compound & space group & case & functional & remark & result \\
\hline
amorphous InGaZnO_x (In/Ga/Zn molar ratio 10/1/1) & - & In atom (bonded to 5 O; 3.49 Å from the defect) at interstitial H (charge -1; as H on metal; nearest metals In at 1.7 Å, Zn at 2.2 Å, Ga at 3.0 Å, In at 3.1 Å and In at 3.5 Å) & LAK on r2SCAN geometries & such values missed their lab check, which had only other elements; a learned potential made the glass; usually not the lowest form at this charge; includes a lasting rearrangement of the glass & ¹¹⁵In nuclear quadrupole coupling constant (C_Q) -292 MHz \\
substitutional In on the Al site near the amorphous Al2O3/bixbyite In2O3(001) interface & - & a-Al2O3 side, 0.9 Å from interface 1, site with 4 O nearest neighbors & HSE & one site in one model; shallow levels aren't counted & q (stable for all EF in the bixbyite In2O3 gap) 0.00 e \\
alpha-Al2O3 & R-3c & Hf on Al's site next to N on O's site, charge +1, spin 1/2, about C1 symmetry, nucleus: O with 4 Al at 1.87 to 2.01 Å, 2.73 Å from the atom with the most spin & r2SCAN on HSE06 geometries & - & quadrupolar coupling constant χ of oxygen-17 2.15 MHz; ∫(ρ↑ − ρ↓) dV over the atom's Voronoi cell 0.021 electrons \\
wet-chemical oxidation of the Ge-Ge bond in the germanium model cluster GeH(OH)2-GeH3 by aqueous H2O2 containing NH3 & - & 1 mol dm⁻³ preassociated etchant, 3 further water molecules treated explicitly, oxidation in more than one elementary step & PBE0-D3(BJ)/SMD//B3LYP-D4 & this method missed its lab check & ΔGRC relative to isolated reactants (T = 25 °C) 18.7 kJ mol⁻¹; ΔG of the adduct intermediate with respect to the separate reactants at 25 °C 41.8 kJ mol⁻¹; Gibbs free energy of TS2 (Ge–O formation, Ge–Ge and O–O cleavage, H transfer) relative to the separated reactants at 25 °C 92.0 kJ mol⁻¹; G_rel of the product complex (25 °C, reference: infinitely separated reactants) -337.7 kJ mol⁻¹ \\
amorphous InGaZnO_x (In/Ga/Zn molar ratio 2/1/1) & - & O atom (bonded to 2 In and 1 Ga; 2.62 Å from the defect) at an O vacancy with one H 2.3 Å away (charge -1; as H on metal; the missing O was bonded to 1 In and 2 Ga; the metals nearest to the vacant site are Ga at 1.7 Å, In at 1.7 Å, Ga at 2.2 Å, Zn at 3.2 Å and In at 3.2 Å) & r²SCAN & such values missed their lab check; a learned potential made the glass; it may ionize in a larger cell; metals trap two of the electrons, and in HSE06 such forms are almost never as stable as charge +1 & ¹⁷O NMR quadrupolar coupling parameter C_Q 5.36 MHz; quadrupolar asymmetry parameter ηQ 0.60 \\
non-crystalline In-Zn oxide of metal composition In:Zn = 5:1 & - & In atom (neighbours O at 2.04, 2.08, 2.32, 2.38 and 2.52 Å; H at 1.87 Å; nearest metal In at 3.09 Å; 1.87 Å from the defect) at interstitial H (charge -1; as H on metal; nearest metals In at 1.9 Å, In at 1.9 Å, In at 2.3 Å, In at 3.0 Å and Zn at 3.6 Å) & r²SCAN & not checked against measurements; a learned potential made the glass; usually not the lowest form at this charge; without the cell's charged background, about 0.2 eV higher per unit of positive charge; with the core hole its sign may differ & In 1s XPS binding energy shift (initial-state approximation) referenced to the mean of all In sites in the defect-free film -0.05 eV; initial-state contribution to the In 1s binding energy shift, referenced to the same atom with no defect present 0.31 eV \\
bare monoclinic HfO2(001) & - & C atom (bonded to 3 H and C; one of 2 alike) of intact adsorbed Ru(EtCp)2, coverage 0.95 per nm² & PBEsol ΔSCF on r2SCAN+rVV10 geometries & its lab check passed, but had no case like this; the surface is metastable, as it has a lower form; partly dissociated, with a bond stretched by over 18%; a bond of the surface opens & binding energy Eb of the carbon 1s level with respect to the vacuum level of the surface without adsorbates (calibrated to one measured line) 290.21 eV \\
rutile (titanium dioxide) & - & Al substitutional on Ti complexed with the H interstitial, charge -1, spin 1/2, about C1 symmetry, nucleus: O with 3 Ti at 1.88 to 2.03 Å, 2.03 Å from the atom with the most spin & HSE & - & ¹⁷O principal hyperfine coupling constant (smallest in magnitude) 0.66 MHz; ¹⁷O A-tensor eigenvalue of intermediate magnitude 7.51 MHz; ¹⁷O A-tensor eigenvalue of largest magnitude 8.92 MHz; A_iso^core(¹⁷O) -1.05 MHz \\
N substituting for O near the a-HfO2/a-InGaZn4O7 interface & - & 0.2 Å into the amorphous InGaZn4O7 from interface 2, at a site bonded to 2 Hf + 1 Zn, Fermi level at the VBM of amorphous InGaZn4O7, against N2 molecules and O2 molecules & HSE & one site in one model; not converged with the cell's size; not checked against measurements & ΔHf (q = +5) -5.30 eV \\
O-precovered Ru(0001) (0.25 ML, hcp sites, 2×2) & - & C atom (bonded to 3 H and N; one of 4 alike) of intact adsorbed Mo(NtBu)2(NMe2)2, adsorbed at an areal density of 0.57/nm² & RPBE ΔSCF on r2SCAN+rVV10 geometries & not checked against measurements & core-level C 1s binding-energy shift (relative to C bonded to 3 H and N in gaseous Mo(NtBu)2(NMe2)2, after adding the adsorbate-free surface's work function) -0.90 eV \\
molybdenum phosphide & P-6m2 & Mg interstitial migration & r²SCAN & - & QTAIM (Bader) net atomic charge of Mg at the saddle point 1.53 e; Mg magnetic moment at the saddle point 0 Bohr magnetons; defect relaxation volume in the saddle-point configuration 17.7 Å3; closest Mg-P contact in the saddle-point configuration 2.26 Å; closest Mg-Mo contact in the saddle-point configuration 2.46 Å \\
a single Al adatom at a B step (with a triangular microfacet), with Ge in every second site of its edge, of Al(111) & - & - & transition-state theory on PBEsol with r2SCAN+rVV10's prefactor & the same calculation in r2SCAN+rVV10 missed its lab check on barriers; the adatom is metastable, as it's lower once it enters or rearranges the surface; the added element's arrangement is assumed; only a scale, as the barrier is under 3 kT & Γ_hop per path on the terrace at 25 °C 1e+12 s⁻¹; Γ_hop per path on the terrace at 100 °C 1.4e+12 s⁻¹; Γ_hop per path on the terrace at 250 °C 1.9e+12 s⁻¹; Γ_hop per path on the terrace at 400 °C 2.2e+12 s⁻¹ \\
hydroxyl-covered β-Ga2O3(010) surface bearing 5.8 terminal and 5.8 bridging OH groups nm⁻² & - & reaction O-H* + GaMe2Cl → O-GaMeCl* + CH4 (first ligand exchange), surface supercell of 1.37 nm² & r2SCAN+rVV10 & this method missed its lab check on barriers; a lower path may exist & activation energy from the adsorbed state 1.28 eV; energy of the transition state above the separated reactants -0.36 eV; reverse barrier from the adsorbed products 1.34 eV \\
cubic yttrium oxide & - & Zr substitutional on Y complexed with a Zr substitutional on Y, charge -1, spin 1/2, on the Y site with 6 O at a mean 2.28 Å and the Y site with 6 O at a mean 2.28 Å, about C1 symmetry, nucleus: Y with 6 O at 2.25 to 2.36 Å, 3.76 Å from the atom with the most spin & HSE & hardly checked against measurements for such a metal; the isotropic part lacks core polarization & ⁸⁹Y isotropic hyperfine coupling constant -2.70 MHz; ⁸⁹Y dipolar hyperfine coupling constant T (A∥ = A_iso + 2T) -1.38 MHz \\
organosilicate glass (SiCOH) with one methyl group to each Si (modelled as Si22C22O33H66) & - & reaction Si-O + H2S → Si-SH + H-O of one molecule with one Si-O bond, at one 1.63 Å bond picked as typical, with the attacked Si bonded to 3 O and 1 C, and the leaving O to 2 Si at an angle of 133° to the bond, with the molecule beside it, before it reacts & r2SCAN+rVV10 & the glass is a bond-switching model & net atomic charge on the attacked Si (Bader) 3.15 e; net Bader charge on the departing O -1.64 e; Bader charge q of the S from the incoming molecule 0.04 e; net Bader charge on the transferring H -0.03 e \\
Pd_5 cluster adsorbed on a freestanding MoS2 monolayer with a top-side S vacancy concentration of 1/16 & - & most stable of the structures adsorbed flat & r2SCAN+rVV10 & the flat form isn't level & smallest Pd-Pd separation within the cluster 2.64 Å; minimum distance to surface S atoms 2.29 Å; Bader charge transfer from the cluster to the support (positive when the cluster loses electrons) 0.18 e; ms of the cluster (Hirshfeld, net) 0.0 Bohr magnetons; adhesion energy relative to the free cluster frozen in its supported geometry (positive = bound) 8.30 eV \\